monoclinic K<sub>2</sub>Y(CO<sub>3</sub>)(PO<sub>4</sub>) [P2<sub>1</sub>/m, no. 11] | r²SCAN | average partial charge on potassium by Bader partitioning 0.89 e | average partial charge on yttrium by Bader partitioning 2.31 e | average partial charge on carbon by Bader partitioning 2.35 e | average partial charge on phosphorus by Bader partitioning 3.87 e | average partial charge on oxygen by Bader partitioning -1.47 e
orthorhombic Pt<sub>4</sub>AgZn<sub>8</sub> [Pmm2, no. 25] | r²SCAN | imaginary part of the interband dielectric function at 0.5 eV 100 | imaginary part of the interband dielectric function at 0.75 eV 58 | imaginary part of the interband dielectric function at 1 eV 33 | imaginary part of the interband dielectric function at 1.25 eV 25 | imaginary part of the interband dielectric function at 1.5 eV 22 | imaginary part of the interband dielectric function at 2 eV 14